formula; case; theory; remark; total ionisation cross section σ_ion for 50 eV electrons [Å²]; total ionisation cross section σ_ion for 70 eV electrons [Å²]; total ionisation cross section σ_ion for 100 eV electrons [Å²]; total ionisation cross section σ_ion for 200 eV electrons [Å²]; total ionisation cross section σ_ion for 500 eV electrons [Å²]; total ionisation cross section σ_ion for 1000 eV electrons [Å²]
gaseous GeH2(NMe3); name: dihydrido(trimethylamine)germanium; binary-encounter-Bethe (BEB) theory on Hartree-Fock orbitals with an ωB97M-V threshold; not checked against measurements; 14.7; 15.2; 14.4; 11.1; 6.37; 3.83